| crystal | symmetry | system | method | remark | result | measured |
|---|---|---|---|---|---|---|
| AlB2PAs2 | No. 44 | uniaxial [010] strain of +3.6% | TASK | - | computed bandgap energy 1.14 eV | - |
| CdZn3S3Te | No. 156 | - | Stillinger-Weber (force field) | without LO-TO splitting | highest phonon wavenumber at q = 0 (without LO–TO splitting) 442 cm-1 | - |
| HZnOF | No. 62 | - | DD-RSH-CAM | - | computed bandgap energy 7.72 eV | HZnOF (Pna21): optical gap = 3.6 eV (298 K, direct transition assumed in Tauc analysis, UV-Vis Tauc plot) |
| KAsO3 | No. 148 | - | r2SCAN meta-GGA | - | ρ 4.092 g/cm³; mean nearest-neighbour distance 1.984 Å; lattice parameter a 4.982 Å; unit-cell parameter c 18.35 Å; mean distance between the potassium site and the 3 closest atoms 2.524 Å | - |